First-principles data

HSEsol gives a (110) slab of Au5Y4La (approx. thickness 10 Å, Cu instead of the outermost Au) a computed energy gap of 0.0 eV.
PBEsol+DMFT gives the (100) surface of TiMn2Ga3 (Cmmm) (5.7 Å film) a computed energy gap of 0.0 eV.
hybrid DFT (HSE06) gives MgBeSn2As4 (I-4) a computed energy gap of 1.2 eV.
HSE03 gives the Zn3Ag2Au6(001) surface (C2/m) (thickness t = 10.3 Å) a computed energy gap of 0.0 eV.
HSEsol gives the (311) surface of CaF2 (Fm-3m) (6.5 Å film) a computed energy gap of 8.2 eV. When bulk CaF2 (Fm-3m) is measured, the band gap is 12.0 eV (approximate value).
HSE12 gives the GaIn8Mg6(0001) surface (R-3) (thickness t = 12.2 Å) a computed energy gap of 0.0 eV.
hybrid DFT (HSE06) gives the AlGaSrSe4(101) surface (P4/nbm) (thickness t = 12.0 Å) a computed energy gap of 2.9 eV.
DFT (r2SCAN) predicts that a sheet of AsSe2 (C2) (1 layer) has a computed energy gap of 2.1 eV.
HSE06+D3 predicts that a sheet of Cu2ZrS3 (P21/m) (1 layer) has a computed energy gap of 1.6 eV.
PBEsol+D3(BJ) gives a (100) slab of La3B2N4 (slab thickness of about 7 Å) a computed energy gap of 0.0 eV.
hybrid DFT (HSE06) predicts that Mn3Ir3Co3Pb2Si (Imm2) has a computed energy gap of 0.0 eV.
WC gives the (010) surface of ZnAl3 (C2/m) (8.4 Å film) a computed energy gap of 0.0 eV.
HSE03 gives a sheet of Ag2TcBr6 (R-3) (2 layers) a computed energy gap of 0.0 eV.
r2SCAN+SOC predicts that the MoW2SiC4(11-20) surface (P3m1) (thickness t = 6.2 Å) (remark: doubtful: the cells may differ in a second way, such as a distortion that only some of them made, so their differences needn't come from the stated change) has a computed energy gap of 0.0 eV.
HSE12 predicts that Al2MgBa2As4 (C2/m) has a computed energy gap of 1.1 eV.
TPSS gives the (100) surface of RbAgH2Br4 (I222) (9.2 Å film) a computed energy gap of 2.4 eV.
CAM-B3LYP predicts that InAgMgSe3 (Cm) has a computed energy gap of 3.8 eV.
hybrid DFT (HSE06) predicts that LaBaO2I (I4mm) has a computed energy gap of 4.7 eV.
HLE17 gives a sheet of CrSCl (Pmmn) (1 layer) a computed energy gap of 0.3 eV.
DFT-PBEsol predicts that the SnAuHf4N2(11-20) surface (P-6m2) (thickness t = 4.8 Å) has a computed energy gap of 0.0 eV.
M05-2X gives InSbTe2S (Cm) a computed energy gap of 2.3 eV.
r2SCAN+SOC predicts that the MgSrBa2(110) surface (P4mm) (thickness t = 6.0 Å) has a computed energy gap of 0.0 eV.
DFT (LDA) gives the Pd3VTi4(110) surface (P4/mmm) (thickness t = 6.1 Å) a computed energy gap of 0.0 eV.
SOGGA predicts that Co2Ba2SiGe (Imma) has a computed energy gap of 0.0 eV.
hybrid DFT (HSE06) predicts that the (100) surface of Al2O3 (Cmc21) (9.7 Å film) has a computed energy gap of 4.0 eV. When bulk Al2O3 (phase not stated) is measured, the band gap is 8.7 eV.
optB86b-vdW predicts that the (010) surface of PtAgO2 (C2/m) (7.7 Å film) has a computed energy gap of 0.0 eV.
HSE12+SOC predicts that the Cr2MoW3(110) surface (P4/mmm) (thickness t = 4.3 Å) has a computed energy gap of 0.0 eV.
rev-vdW-DF2 gives the (100) surface of Pd5Au7 (C2/m) (6.4 Å film) a computed energy gap of 0.0 eV.
DFT (r2SCAN) predicts that LaCaSrBaTe4 (P2/m) has a computed energy gap of 0.0 eV.
hybrid DFT (HSE06) predicts that the (010) surface of BeCuGaSe3 (Cm) (3.8 Å film) has a computed energy gap of 2.8 eV.
hybrid DFT (HSE06) predicts that RhIrBaB2 (I-4m2) has a computed energy gap of 0.0 eV.
DFT (r2SCAN) predicts that pucherite (bismuth vanadate) (remark: doubtful: the k-points may have missed a band edge, or a crossing of bands) has a computed energy gap of 2.8 eV.